non-crystalline In-Zn oxide of metal composition In:Zn = 1:5, In atom (bonded to 6 O at 2.10 to 2.32 Å), non-defective cell, melt-quench realization 6 by LAK on r2SCAN geometries (remark: such values missed their lab check, which had only other elements; a learned potential made the glass) => C_Q(¹¹⁵In) 177 MHz
ionization of [Ge(C₃H₂O₄)₂(H₂O)₂] in water to its conjugate base [Ge(C₃H₂O₄)₂(OH)(H₂O)]⁻ and H⁺, ligand, in any protonation state: malonate by r2SCAN-D4/SMD//B3LYP-D4 with 12 explicit outer waters (remark: the same calculation in ωB97M-V/SMD missed its lab check; the method's mean absolute error on like measurements is 2.6 log units) => pKa value at 25 °C -0.6
isolated Ru atom adsorbed at the B-type ledge of Re(0001) (triangular microfacet geometry) by r2SCAN+rVV10 => E_step − E_terrace (adatom at the lower step edge) -0.730 eV
gas-phase reaction Mo(CO)5 + B(OH)(OSiH3)2 → MoH(OB(OSiH3)2)(CO)5, second reactant: a molecular model of boron's hydroxyl; surface modeled: silica by ωB97M-V//ωB97X-D3(BJ) (remark: not checked against measurements; the path may end in a higher isomer of the product) => enthalpy change from reactants to products at 298 K -25.5 kJ/mol, free enthalpy of reaction Δ_rG at 100 °C and 1 bar 40.4 kJ/mol, free enthalpy of reaction Δ_rG at 200 °C and 1 bar 58.8 kJ/mol, free enthalpy of reaction Δ_rG at 300 °C and 1 bar 77.2 kJ/mol, free enthalpy of reaction Δ_rG at 400 °C and 1 bar 95.4 kJ/mol
a free-standing (111) film of 6 cation layers cut from monoclinic (P21/c) ZrO2, bare, doped with 2 La for Zr and 1 O vacancy per 49 Å² cell, dopants in the middle layers by one-shot HSE06 on r2SCAN+rVV10 orbitals and geometries (remark: not checked against measurements) => energy of solution of lanthanum from hexagonal La₂O₃, forming monoclinic ZrO₂ 0.745 eV per La
C (carbon) [No. 227], substitutional Zr dopant, charge -1, spin 1/2, about D2d symmetry, nucleus: C with 4 C at 1.53 to 1.55 Å, 4.38 Å from the atom with the most spin, mean of 8 alike by DD-PBE0 on HSE06 geometries => isotropic ¹³C hyperfine coupling constant 8.56 MHz, b(¹³C) (where A∥ = a + 2b) 0.26 MHz, site spin magnetisation (Voronoi-cell integration) 0.002 electrons
α-quartz silica, defect pair of a C dopant on a Si site and H at an interstitial site, spin-polarized, total moment 0 μB at charge state +1 and 1 μB at charge state 0, not the lowest-energy structure but a metastable one at charge state +1 by HSE06 hybrid DFT (remark: it has rearranged away from the named sites; one charge is never the lowest (negative U); such values missed their lab check) => relaxation energy in charge state +1, from the equilibrium geometry of charge state 0 2.75 eV, relaxation energy in charge state 0, from the equilibrium geometry of charge state +1 2.04 eV
wurtzite AlN [P63mc], Ge on Al's site next to Si on Al's site, charge 0 by r2SCAN meta-GGA => N Bader charge (one atom, 1.6 Å from the defect center) -2.38 e, N Bader charge (one atom, 2.2 Å from the defect center) -2.20 e, average net Bader charge of 2 nitrogen atoms at a distance of 2.3 Å from the defect centre -2.40 e, Al Bader charge (one atom, 2.6 Å from the defect center) 2.42 e, average net Bader charge of 2 nitrogen atoms at a distance of 3.2 Å from the defect centre -2.20 e, N Bader charge (one atom, 3.3 Å from the defect center) -2.39 e
zinc blende gallium arsenide [No. 216], Ir at an interstitial site, lowest formation energy configuration for each q by HSE06 hybrid DFT => min eig(P_ij), elastic dipole tensor, q = -1, E_F − E_VBM = 0 (positive for expansion) 6.5 eV, intermediate principal value of the force dipole tensor (elastic dipole, positive for dilation of the crystal) in the -1 charge state, E_F at the valence band top 7.0 eV, most positive principal value of the elastic dipole tensor for charge state -1, Fermi level pinned at the VBM (positive for an expansive defect) 9.4 eV
Si dangling bond (backed by two O and one Si) with B in place of the Si near the interface of SiO2 on Si(111), 1.4 Å into the a-SiO₂ from interface 1 by HISS (remark: one site in one model; shallow levels aren't counted) => stable defect charge state q from VBM to CBM of Si 0.00 e
bare (0001) surface of α-Al₂O₃, ordered monolayer of the carboxylic acid C7HF5O2 (R-COOH → RCOO* + H*, R = pentafluorophenyl, H* on a surface anion), molecules packed at 2.56 per nm², 1 to a cell by r2SCAN+rVV10 on rev-vdW-DF2 geometries (remark: this kind of calculation missed its lab check; such changes were mostly too negative) => work function change upon coating (vacuum level shift, no band bending) 0.13 eV
monoclinic zirconia, N dopant on an O site, oxygen site having 3 zirconium neighbours, mean distance 2.09 Å, excess of spin-up over spin-down worth 1 μB at charge +4 and 0 μB at charge +3, charge +3 relaxed to a metastable form by r2SCAN meta-GGA (remark: it has rearranged away from the named sites; one charge is never the lowest (negative U); from an extrapolated curve; such values missed their lab check) => relaxation energy in charge state +4, from the equilibrium geometry of charge state +3 1.56 eV, Huang–Rhys factor S for relaxation in charge state +4 from the geometry of charge state +3 40
non-crystalline Ga-Zn oxide of metal composition Ga:Zn = 2:1, Ga atom (bonded to 4 O; 2.37 Å from the defect) at an O vacancy holding two H (charge +2; as one H on metal and a hydroxyl; the missing O was bonded to 2 Ga and 2 Zn; nearest metals Ga at 1.9 Å, Zn at 1.9 Å, Ga at 2.4 Å, Zn at 2.5 Å and Zn at 3.3 Å) by LAK on r2SCAN geometries (remark: such values missed their lab check; a learned potential made the glass) => ⁷¹Ga quadrupole coupling constant (C_Q) 19.0 MHz
(110) face of rutile TiO₂ without adsorbates, reaction Ti(OiPr)3* + iPrOH(g) → Ti(OiPr)4* + H* (on O) at a top Ti atom (originally bonded to 5 O), cell area 1.15 nm² by HSE06-D3(BJ)//r2SCAN+rVV10 (remark: not checked against measurements; a state may be metastable; crowded by its periodic images; sensitive to the slab's thickness) => reaction energy of the ligand's uptake -0.42 eV
solid Cr(tBu-amd)2(C4H6N3) (C4H6N3 has SMILES Cc1n[n-]c(C)n1), molecular solid, space group: C2/c, formula units per primitive cell: 2 by rev-vdW-DF2 (remark: this method missed its lab check on differences between like compounds; probably too high, as the crystal has no thermal expansion or disorder) => ΔS_subl (T = 298 K, P = 1 bar) 260 J/(mol K)
the aqueous cleavage of the Ti-O bond of TiF3-OTi(OH)3 (a cluster model of TiO2) by acid hydrolysis with H3O⁺, 3 further explicit waters, etchant at 1 mol/L, hydrolysis by ωB97M-V/SMD//B3LYP-D4 (remark: this method missed its lab check; includes the metal's uptake of water; the metal may hold too few waters; forms with a further bridge, which can be much lower, were left out) => free energy of the pre-reaction complex with respect to the isolated reactants at 25 °C -52.3 kJ/mol, free energy barrier to Ti–O bond breaking measured from the isolated reactants at 25 °C 0.9 kJ/mol, ΔG_PC relative to isolated reactants (T = 25 °C) -7.4 kJ/mol
V_N near the Al₀.₅Ga₀.₅N/GaN(0001) interface, with the Al₀.₅Ga₀.₅N pseudomorphic, 0.9 Å into the GaN from interface 2, the N face, (000-1), of GaN against Al0.5Ga0.5N, at a site bonded to 1 Al + 3 Ga, Fermi level at the VBM of GaN, against N2 molecules by HSE06 hybrid DFT (remark: one site in one model; not checked against measurements) => defect formation energy in charge state +3 0.34 eV, defect formation energy in charge state +2 0.98 eV, defect formation energy in charge state +1 1.43 eV, defect formation energy in charge state 0 4.62 eV, defect formation energy in charge state -1 7.98 eV
non-crystalline In-Ga oxide of metal composition In:Ga = 1:5, O atom (of a hydroxyl; neighbours Ga at 1.84 Å (which has 4 O), Ga at 1.89 Å (5 O); H at 1.027 Å; 1.03 Å from the defect) at interstitial H (charge +1; as a hydroxyl; nearest metals Ga at 2.3 Å, Ga at 2.5 Å, In at 2.8 Å, Ga at 2.8 Å and In at 3.3 Å) by HSE06 ΔSCF on r2SCAN geometries (remark: a learned potential made the glass; includes a lasting rearrangement of the glass; without the cell's charged background, about 0.2 eV higher per unit of positive charge) => E_B(O 1s) − ⟨E_B(O 1s, defect-free film)⟩ 1.06 eV
BN (boron nitride) [No. 216], primary knock-on nitrogen atom, T = 0 K, N = 184 atoms, CN = 4 (B), PKA direction [0.75 0.4 1], 54° off the PKA→B bond vector, impact parameter b = 0.9 Å to N 2.4 Å ahead by r2SCAN molecular dynamics => max. PKA displacement (E_PKA = 35.7 eV) 3.00 Å
the reaction Ru(acac)2(CO)2(g) + 3/2 HCHO(g) → Ru(s) + 3 C2H2(g) + 15/2 CO(g) + 11/2 H2(g), acac: acetylacetonate by RPBE//rev-vdW-DF2 (remark: this method missed its lab check, putting depositions too far uphill) => ZPE-uncorrected reaction energy (electronic energies only) 13.98 eV, ΔG_rxn (200 °C, each gas at 1 bar) 2.82 eV, ΔG_rxn (300 °C, each gas at 1 bar) 0.86 eV, ΔG_rxn (400 °C, each gas at 1 bar) -1.09 eV
gas-phase conversion of Ti(CH₃)Cl₃ to Ti(SiCl₃)(CH₃)Cl₂ via silylation by SiHCl₃ with release of HCl by transition-state theory with Eckart tunneling on PW6B95-D3(BJ)//ωB97X-D3(BJ) (remark: not checked against measurements) => log₁₀ of the second-order rate constant (cm³ molecule⁻¹ s⁻¹) in the infinite-pressure limit at 100 °C -41.2, log₁₀ of the second-order rate constant (cm³ molecule⁻¹ s⁻¹) in the infinite-pressure limit at 200 °C -35.7, log₁₀ of the second-order rate constant (cm³ molecule⁻¹ s⁻¹) in the infinite-pressure limit at 300 °C -32.1, log₁₀ of the second-order rate constant (cm³ molecule⁻¹ s⁻¹) in the infinite-pressure limit at 400 °C -29.5
a-InGaZnO (In:Ga:Zn = 2:3:1), O atom (neighbours Ga at 1.87 Å (which has 4 O), Ga at 1.88 Å (4 O), In at 2.09 Å (4 O); 3.1 Å from the defect) at an O vacancy holding one H (charge +1; as H on metal; the missing O was bonded to 2 In and 2 Ga; nearest metals Ga at 1.9 Å, Ga at 2.4 Å, In at 2.4 Å, In at 2.8 Å and In at 3.4 Å) by r2SCAN meta-GGA (remark: not checked against measurements; a learned potential made the glass; without the cell's charged background, about 0.2 eV higher per unit of positive charge; with the core hole its sign may differ) => initial-state O 1s core-level binding energy shift relative to the O average in the defect-free film 0.49 eV, initial-state contribution to the O 1s binding energy shift, referenced to the same atom with no defect present 0.30 eV
CuAl₂ (copper dialuminide) [No. 140], freestanding (100) thin film (t = 0.8 nm), 8-atomic-layer slab with two Al-terminated surfaces, each cleaved 1.09 Å above the underlying Al layer, top side carrying an ordered Cl adlayer of 3.5 × 10¹⁴ atoms/cm² by RPBE on rescaled r2SCAN geometries (remark: this method missed its lab check on elements' work functions) => work function Φ averaged over both faces 4.85 eV
non-crystalline In-Zn oxide of metal composition In:Zn = 1:1, O atom (bonded to 1 In and 2 Zn; 3.32 Å from the defect) at an O vacancy (charge 0; the missing O was bonded to 1 In and 3 Zn; nearest metals In at 1.5 Å, Zn at 1.9 Å, Zn at 2.2 Å, Zn at 2.9 Å and Zn at 3.3 Å) by LAK on r2SCAN geometries (remark: such values missed their lab check; a learned potential made the glass) => oxygen-17 quadrupolar coupling C_Q 3.58 MHz
non-polar orthorhombic (Pbcn) HfO2 with La on 12.5% of the cation sites and compensating vacancies on 3.12% of the O sites, with the dopants clustered on neighbouring sites, stress-free, Hf28La4O62 cell by DFT (PBEsol) (remark: not checked against measurements) => theoretical energy gap (counting any defect levels) 3.48 eV
gaseous SCl, name: sulfur monochloride by binary-encounter-Bethe (BEB) theory on G0W0 levels//ωB97X-D3(BJ) (remark: not checked against measurements) => k_ion (Maxwellian electrons, k_BT = 2 eV) 2.2e-16 m³/s, k_ion (Maxwellian electrons, k_BT = 3 eV) 1.7e-15 m³/s, k_ion (Maxwellian electrons, k_BT = 5 eV) 1.1e-14 m³/s, k_ion (Maxwellian electrons, k_BT = 10 eV) 5.4e-14 m³/s
rock salt magnesium oxide, defect pair of a Ti dopant on a Mg site and a vacant O site, charge +1, spin 1/2, about C2v symmetry, nucleus: O with 6 Mg at 2.09 to 2.11 Å, 4.67 Å from the atom with the most spin, mean of 2 alike by r2SCAN on HSE06 geometries => eQV_zz/h at the ¹⁷O nucleus -0.30 MHz, site spin magnetisation (Voronoi-cell integration) -0.002 electrons
elementary step Si₃H₈* → SiH₃SiH₂* + SiH₃* on the Si-terminated tetragonal WSi₂(112) slab bearing 9.6 CO species per nm², A = 1.24 nm² by rev-vdW-DF2 (remark: this method missed its lab check on clean surfaces' barriers; the layer has a lower arrangement that the search missed; the surface itself rearranges; counts from the reactant's rearranged layer; the search may have missed a lower arrangement of the layer; may include a further rebuilding of the surface; the layer is metastable; a lower path may have been missed; no saddle, and the path may rise further) => highest energy on the proposed pathway, relative to the vapour-phase reactant 2.37 eV
baddeleyite-type hafnium oxide, defect pair of H at an interstitial site and an O self-interstitial, spin-polarized, total moment 1 μB at charge state +2 and 0 μB at charge state +1, not the lowest-energy structure but a metastable one at charge state +1 by HISS (remark: the pair isn't bound at some charges; one charge is only metastable; such values missed their lab check) => vertical emission energy for radiative electron capture at charge state +2 3.52 eV
interfacial Zn at coincident Ru(0001)/TaN(0001) (WC type, N-terminated), substituting on the most compressed Ru site, one solute atom per 1.01 nm², matched at 16:13 surface cells, rotated by 13.9°, TaN strained by 2.2% and 2.2% by r2SCAN meta-GGA (remark: not checked against measurements; an idealized interface, with no sites tried inside the TaN) => segregation energy ΔE_seg from a bulk Ru substitutional site (negative if bound) -0.80 eV
Mg substituting for Hf near the a-HfO₂/a-SiO₂ interface, site in the amorphous SiO₂ film, 0.2 Å off interface 2, CN = 7 (O) by HSE06 hybrid DFT (remark: one site in one model) => total spin magnetisation in charge state -1 1 Bohr magnetons, nearest-neighbour distance of the Mg atom (Mg–O), q = -1 1.958 Å, IAO-based partial atomic charge on Mg at total charge -1 1.67 e, largest Hirshfeld-projected spin on any one atom, an O atom, charge state -1 0.66 Bohr magnetons
the aqueous cleavage of the Si-Si bond of SiF2-Si on an edge of a ten-atom cage cut from silicon and capped with H, as on a (100) face (a cluster model of silicon) by NH2O⁻, 3 further explicit waters, etchant at 1 mol/L, associative path by r2SCAN-D4/SMD//B3LYP-D4 (remark: this method missed its lab check; in ωB97M-V/SMD it lies below a neighboring minimum, so is no barrier from that side) => relative Gibbs energy of the third transition state (hydrogen transfer, 25 °C, separated reactants = 0) -32.8 kJ/mol